## Al5 Cu2 (C2/c)
r2SCAN meta-GGA results
unscreened plasma frequency: 5.54 eV
root mean square (RMS) electron velocity on the Fermi surface: 8.71 ×10⁵ m/s
figure of merit ρ_0λ: 15.0 ×10⁻¹⁶ Ω m²
lowest plasma frequency ω_p: 4.62 eV
maximum plasma energy ħω_p: 6.55 eV
product of resistivity and electron mean free path along the most favourable axis: 11.3 ×10⁻¹⁶ Ω m²

## C2 Hf4 Sn1 Te1 (P-6m2)
r2SCAN meta-GGA results
unscreened plasma frequency: 4.33 eV
root mean square (RMS) electron velocity on the Fermi surface: 6.82 ×10⁵ m/s
figure of merit ρ_0λ: 18.3 ×10⁻¹⁶ Ω m²
lowest plasma frequency ω_p: 2.04 eV
maximum plasma energy ħω_p: 5.10 eV
product of resistivity and electron mean free path along the most favourable axis: 13.2 ×10⁻¹⁶ Ω m²

## Nb4 O12 Sr3 (Im-3)
r2SCAN meta-GGA results
unscreened plasma frequency: 3.69 eV
root mean square (RMS) electron velocity on the Fermi surface: 5.96 ×10⁵ m/s
figure of merit ρ_0λ: 21.6 ×10⁻¹⁶ Ω m²

## Mg1 Sn2 Sr1 (P4/mmm)
r2SCAN meta-GGA results
unscreened plasma frequency: 6.02 eV
root mean square (RMS) electron velocity on the Fermi surface: 9.95 ×10⁵ m/s
figure of merit ρ_0λ: 14.3 ×10⁻¹⁶ Ω m²
lowest plasma frequency ω_p: 5.48 eV
maximum plasma energy ħω_p: 6.27 eV
product of resistivity and electron mean free path along the most favourable axis: 13.8 ×10⁻¹⁶ Ω m²